| Compound | Symmetry | System | Functional | Remark | Result |
|---|---|---|---|---|---|
| clean Rh(111) | - | Br atom (bonded to Si) of intact adsorbed SiBr4, adsorption density 1.01 nm⁻² | r2SCAN on r2SCAN+rVV10 geometries | at best metastable, as a reacted form is lower | ground-state q_Bader(Br) -0.64 e |
| bare α-Al2O3(0001) | - | Br atom (bonded to Br) of intact adsorbed Br2, coverage 0.73 per nm² | r2SCAN on r2SCAN+rVV10 geometries | - | ground-state q_Bader(Br) -0.11 e |
| Ru(0001), with a quarter layer of O in hcp hollows (2×2) | - | Br atom (bonded to Ti, and to 2 Ru of the surface; Br-Ti 2.61 Å, Br-surface Ru 2.60 to 2.75 Å) of intact adsorbed TiBr4, coverage 0.99 per nm² | r2SCAN on r2SCAN+rVV10 geometries | partly dissociated, with a bond stretched by over 18%; at best metastable, as a reacted form is lower; a bond of the surface opens | ground-state q_Bader(Br) -0.44 e; net Bader charge of the core-ionized bromine atom, core-hole charge included 0.01 e; extra electrons in the adsorbate's Bader volumes with the core hole relative to the ground state (overestimate of charge transfer) 0.67 |
| single Br atom inserted into amorphous Ta2N | - | in one cell, at the most stable site, with nearby atoms Ta 2.64, Ta 2.66, Ta 2.73, Ta 2.77, Ta 2.90, Ta 3.29, Ta 3.29 Å away | DFT (r2SCAN) | a most stable site has a host atom moved to another place, and a lower one may have been missed; a learned potential made the glass | Bader charge on Br -0.79 e; approximate partial atomic volume of bromine 17.9 Å3; maximum host-atom displacement d_max (found for tantalum) 3.77 Å |
| hydroxylated m-HfO2(-111) with terminal and bridging OH coverages of 2.3 and 2.3 nm⁻² | - | Br atom (in Br3Si; bonded to Si, and to Hf of the surface; one of 2 alike) of reacted SiBr4 (split into Br3Si (on Hf and O) and Br (on Hf)), adsorption density 0.76 nm⁻² | r2SCAN on r2SCAN+rVV10 geometries | other products may be lower | ground-state q_Bader(Br) -0.62 e; net Bader charge of the core-ionized bromine atom, core-hole charge included 0.05 e; extra electrons in the adsorbate's Bader volumes with the core hole relative to the ground state (overestimate of charge transfer) 0.18; CLS_max − CLS_min for Br 3d5/2 over like atoms (initial state) 0.24 eV |
| clean CoSi2(111) surface with Si–Co–Si trilayer termination | - | Br atom (in Br3Ti; bonded to Ti, and to Si of the surface; one of 2 alike) of reacted TiBr4 (split into Br3Ti (on Co and Si) and Br (on Co and Si)), adsorption density 0.91 nm⁻² | r2SCAN on r2SCAN+rVV10 geometries | other products may be lower | ground-state q_Bader(Br) -0.58 e; net Bader charge of the core-ionized bromine atom, core-hole charge included -0.03 e; extra electrons in the adsorbate's Bader volumes with the core hole relative to the ground state (overestimate of charge transfer) 0.61 |
| clean monoclinic ZrO2(-111) surface | - | Br atom (in Br3Si; bonded to Si; one of 2 alike) of reacted SiBr4 (split into Br3Si (on O and Zr) and Br (on Zr)), adsorption density 0.75 nm⁻² | r2SCAN on r2SCAN+rVV10 geometries | other products may be lower | ground-state q_Bader(Br) -0.65 e; net Bader charge of the core-ionized bromine atom, core-hole charge included 0.08 e; extra electrons in the adsorbate's Bader volumes with the core hole relative to the ground state (overestimate of charge transfer) 0.15; CLS_max − CLS_min for Br 3d5/2 over like atoms (initial state) 0.19 eV |
| tungsten nitride WN | Pm-3m, cubic | Br trapped at a vacancy of N, 4 W and 8 N around the bromine atom | DFT (r2SCAN) | - | Bader charge on Br -0.66 e; V_Bader(Br) 17.0 Å3 |
| nickel silicide Ni2Si | Pnma, orthorhombic | interstitial Br (Br_i) diffusion, kick-out ground state (Br substituting for Si, the Si ejected), highest-energy transition state for diffusion along [010], 7 Ni and 2 Si neighbours of Br, both Ni and Si atoms pushed off their sites | DFT (r2SCAN) | - | Bader charge on Br -0.60 e; V_Bader(Br) 15.5 Å3 |